{"formula": "Y(CN2)I", "sg": "P21/m", "xc": "r2SCAN+rVV10", "density [g cm⁻³]": 4.03, "formation energy with respect to competing phases [meV atom⁻¹]": 55, "crystal binding energy relative to isolated atoms [eV per atom]": 5.71}
{"formula": "K3N (potassium nitride)", "sg": "P4/mmm", "xc": "r2SCAN meta-GGA", "density [g cm⁻³]": 1.23, "formation energy with respect to competing phases [meV atom⁻¹]": 485, "crystal binding energy relative to isolated atoms [eV per atom]": 1.43, "total density of states (TDOS) at EF [per eV per atom]": 0.09}
{"formula": "Mn2Ir", "sg": "I41/amd", "xc": "r2SCAN meta-GGA", "density [g cm⁻³]": 12.14, "formation energy with respect to competing phases [meV atom⁻¹]": 7, "crystal binding energy relative to isolated atoms [eV per atom]": 4.94, "total density of states (TDOS) at EF [per eV per atom]": 0.57}
{"formula": "TaV2B4", "sg": "Immm", "xc": "DFT (PBE)", "density [g cm⁻³]": 8.42, "formation energy with respect to competing phases [meV atom⁻¹]": 7, "crystal binding energy relative to isolated atoms [eV per atom]": 7.07, "total density of states (TDOS) at EF [per eV per atom]": 0.40}